## Si(111), with one H on each top Si atom, etch step (*Si)SiH(OH)2 + H2O(g) → *SiH + SiH(OH)3(g) (H2O breaking the last Si-Si back bond), 1.15 nm² cell
transition-state theory on rev-vdW-DF2//r2SCAN+rVV10 results
remark: r2SCAN+rVV10 missed its lab check on barriers
log10 of the reaction rate per free site (s⁻¹) from the gas at 1 Torr and 25 °C: -13.9
log10 of the reaction rate per free site (s⁻¹) from the gas at 1 Torr and 250 °C: -7.1
log10 of the reaction rate per free site (s⁻¹) from the gas at 1 Torr and 600 °C: -3.3
log10 of the unimolecular rate constant in s⁻¹ at 25 °C, adsorbed state to transition state: -9.2
log10 of the unimolecular rate constant in s⁻¹ at 250 °C, adsorbed state to transition state: -0.1
log10 of the unimolecular rate constant in s⁻¹ at 600 °C, adsorbed state to transition state: 4.8

## OH/NH-terminated β-Si$_3$N$_4$(0001) (6.0 OH/nm², 6.0 NH/nm²), etch step (*N)2(*NH)Si(OH) + HF(g) → (*N)2SiF(OH)···*NH2 (HF adding across the Si-N back bond (to *NH), with a neighbouring group of the surface as the proton's relay), A$_{cell}$ = 1.50 nm²
transition-state theory on HSE06-D3(BJ)//r2SCAN+rVV10 results
remark: r2SCAN+rVV10 missed its lab check on barriers; the surface is metastable, as it has a lower form
log10 of the reaction rate per free site in s⁻¹ from the gas phase at 1 Torr and 25 °C: -10.9
log10 of the reaction rate per free site in s⁻¹ from the gas phase at 1 Torr and 250 °C: -5.3
log10 of the reaction rate per free site in s⁻¹ from the gas phase at 1 Torr and 600 °C: -2.3
common logarithm of the rate coefficient in s⁻¹ for crossing the barrier from the adsorbed state at 25 °C: -8.5
common logarithm of the rate coefficient in s⁻¹ for crossing the barrier from the adsorbed state at 250 °C: 0.5
common logarithm of the rate coefficient in s⁻¹ for crossing the barrier from the adsorbed state at 600 °C: 5.2

## α-cristobalite SiO2(101) with 4.9 single silanols per nm², etch step (*O)3SiF + CH2F2(g) → (*O)2SiF2 + *OCH2F (CH2F2 breaking the Si-O back bond), 1.63 nm² cell
transition-state theory on RPBE//r2SCAN+rVV10 results
remark: r2SCAN+rVV10 missed its lab check on barriers
log10 of the reaction rate per free site (s⁻¹) from the gas at 1 Torr and 25 °C: -48.6
log10 of the reaction rate per free site (s⁻¹) from the gas at 1 Torr and 250 °C: -27.1
log10 of the reaction rate per free site (s⁻¹) from the gas at 1 Torr and 600 °C: -15.4

## clean Si(001)-2×1, reaction SiH3CH3(g) → SiH2CH3* + H* (dissociative adsorption; SiH2CH3 goes to the Ge atom and H to the Si atom) at neighbouring atoms of two dimers in one row (bare Si and bare Ge), 2.36 nm² cell
transition-state theory on rev-vdW-DF2//r2SCAN+rVV10 results
remark: r2SCAN+rVV10 missed its lab check on barriers; a state with two lone dangling bonds may have a lower, spin-polarized form
log10 of the reaction rate per free site in s⁻¹ from the gas at 1 Torr and 400 °C: 1.2
log10 of the reaction rate per free site in s⁻¹ from the gas at 1 Torr and 600 °C: 1.4
log10 of the reaction rate per free site in s⁻¹ from the gas at 1 Torr and 800 °C: 1.6
log10 of the reaction rate per free site in s⁻¹ from the gas at 1 Torr and 1000 °C: 1.7
log10 of the rate coefficient in s⁻¹ for crossing the barrier out of the adsorbed state at 400 °C: 8.2
log10 of the rate coefficient in s⁻¹ for crossing the barrier out of the adsorbed state at 600 °C: 9.1

## Ge(111) capped by a monolayer of Cl, one on each topmost Ge, etch step (*Ge)3GeCl + HCl(g) → (*Ge)2GeCl2 + *GeH (HCl breaking the Ge-Ge back bond), 1.25 nm² slab cell
transition-state theory on ωB97M-V//r2SCAN+rVV10 results
remark: r2SCAN+rVV10 missed its lab check on barriers
log10 of the reaction rate per free site (s⁻¹) from the gas at 1 Torr and 25 °C: -42.3
log10 of the reaction rate per free site (s⁻¹) from the gas at 1 Torr and 250 °C: -23.1
log10 of the reaction rate per free site (s⁻¹) from the gas at 1 Torr and 600 °C: -12.7
log10 of the unimolecular rate constant in s⁻¹ at 25 °C, adsorbed state to transition state: -35.9

## bare AlN(11$\bar{2}$0) surface, reaction NH3(g) → NH2* + H* (dissociative adsorption; NH2 goes to the Al atom and H to the N atom) at two bonded surface atoms (bare Al and bare N), in-plane supercell area 1.07 nm²
transition-state theory on r2SCAN+rVV10 results
remark: this method missed its lab check on barriers
log10 of the reaction rate per free site in s⁻¹ from the gas at 1 Torr and 1600 °C: 4.7
log10 of the rate coefficient in s⁻¹ for crossing the barrier out of the adsorbed state at 1100 °C: 9.1
log10 of the rate coefficient in s⁻¹ for crossing the barrier out of the adsorbed state at 1350 °C: 9.8
log10 of the rate coefficient in s⁻¹ for crossing the barrier out of the adsorbed state at 1600 °C: 10.3

## H-covered 4H-SiC(000$\bar{1}$) surface with steps one bilayer high, reaction AlCH3(g) + H* → AlH(CH3)* (insertion in a surface bond) at a surface Si atom at a step's edge, in-plane supercell area 2.62 nm²
transition-state theory on RPBE//r2SCAN+rVV10 results
remark: not checked against measurements
log10 of the reaction rate per free site in s⁻¹ from the gas at 1 Torr and 1100 °C: -2.5
log10 of the reaction rate per free site in s⁻¹ from the gas at 1 Torr and 1350 °C: -1.6
log10 of the reaction rate per free site in s⁻¹ from the gas at 1 Torr and 1600 °C: -0.9

## otherwise H-covered Si(001)-2×1, reaction Si2H6(g) → SiH3* + SiH3* (dissociative adsorption; SiH3 goes to the Si atom and SiH3 to the Sn atom) at the two atoms of one dimer (bare Si and bare Sn), 2.36 nm² cell
transition-state theory on rev-vdW-DF2//r2SCAN+rVV10 results
remark: r2SCAN+rVV10 missed its lab check on barriers; one fragment hasn't reached its own site
log10 of the reaction rate per free site in s⁻¹ from the gas at 1 Torr and 400 °C: 1.5
log10 of the reaction rate per free site in s⁻¹ from the gas at 1 Torr and 600 °C: 1.6
log10 of the reaction rate per free site in s⁻¹ from the gas at 1 Torr and 800 °C: 1.6
log10 of the reaction rate per free site in s⁻¹ from the gas at 1 Torr and 1000 °C: 1.7
log10 of the rate coefficient in s⁻¹ for crossing the barrier out of the adsorbed state at 400 °C: 8.8
log10 of the rate coefficient in s⁻¹ for crossing the barrier out of the adsorbed state at 600 °C: 9.6

## hydrogen-covered Si(001)-(2×1) surface, apart from the reaction site, with one arsenic atom in the nearest equivalent top-layer site that has no bond to the reaction site, reaction SiHCl3(g) → SiHCl2* + Cl* (dissociative adsorption) at the two atoms of one dimer (bare Si and bare Si), no H bonded to As, surface unit cell of 2.36 nm²
transition-state theory on RPBE//r2SCAN+rVV10 results
remark: r2SCAN+rVV10 missed its lab check on barriers
log10 of the reaction rate per free site in s⁻¹ from the gas at 1 Torr and 400 °C: -2.6
log10 of the reaction rate per free site in s⁻¹ from the gas at 1 Torr and 600 °C: -1.6
log10 of the reaction rate per free site in s⁻¹ from the gas at 1 Torr and 800 °C: -1.0
log10 of the reaction rate per free site in s⁻¹ from the gas at 1 Torr and 1000 °C: -0.6